Calculated properties

Formula & Space group & Case & Method & Remark & Electron band mass [mₑ] & experiment \\
\hline
NaNCO & R3m, rhombohedral & (0001) in-plane biaxial strain of -0.75% & mBJ & - & 0.70 & - \\
MgZnSe2 & R3m, rhombohedral & - & GGA-PBE & - & 0.13 & - \\
GaAl2P2As & P3m1 & - & GLLB-SC & - & 0.34 & - \\
CaAgTeF & P4/nmm & - & WC & - & 0.22 & - \\
GaAlP2 & P3m1, trigonal & - & LDA (VWN) & - & 0.28 & - \\
HfSiC2 & P3m1, trigonal & uniaxial [1-100] strain of +3% & GGA-PBEsol & - & 0.32 & - \\
Ga3P2Sb & Imm2, orthorhombic & - & GGA-PBEsol & doubtful & 0.07 & - \\
anti-CdCl2-type Cs2O & R-3m & - & DFT-LDA & - & 0.33 & - \\
BN & F-43m & -0.5% biaxial strain in the (111) plane & WC & - & 0.38 & - \\
K2CaMgF6 & Fm-3m & - & r²SCAN & - & 0.54 & - \\
Li4I3Br & Pm-3m & - & r²SCAN & - & 0.34 & - \\
zinc-blende cadmium sulphide & - & (001) in-plane biaxial strain of -2.4% & GGA-PBEsol & - & 0.11 & unstrained CdS (phase not stated): electron mass = 0.2 m_e (isotropic) \\
VCoSi & F-43m, cubic & - & GGA-PBEsol & - & 0.34 & - \\
rock-salt cesium fluoride & Fm-3m, cubic & - & PBE+D3 & - & 0.42 & - \\
zinc telluride (ZnTe) & F-43m, cubic & at 2 GPa & PBE+U & - & 0.10 & ZnTe (cubic (Td), F-43m) at ambient pressure: electron mass = 0.12 m_e (single crystal) \\
CsKH2F4 & I422, tetragonal & - & GGA-PBEsol & - & 0.52 & - \\